Compound; Symmetry; Functional; Rms displacement at 298 K (O, a) [Å]; Rms displacement at 298 K (O, b) [Å]; Rms displacement at 298 K (O, c) [Å]
SnSi2O6; C2/c; DFT-r2SCAN; 0.079; 0.090; 0.084